Q: What does r2SCAN give for a free-standing [110] nanowire (d = 0.93 nm) of titanium aluminide (P4/mmm, no. 123) (Miller indices referred to the four-atom cell, 12 atoms per repeat, Al₆Ti₆, at 300 K, current parallel to the wire axis) (remark: not checked against measurements; a lower magnetic state may have been missed; magnetic here, unlike the bulk, perhaps spuriously)?
A: The ballistic conductance for a Fermi level shift of -0.2 eV is 5.22 G₀, the ballistic conductance for a Fermi level shift of -0.1 eV is 3.27 G₀, the ballistic conductance for a Fermi level shift of +0.1 eV is 2.77 G₀ and the ballistic conductance for a Fermi level shift of +0.2 eV is 2.49 G₀.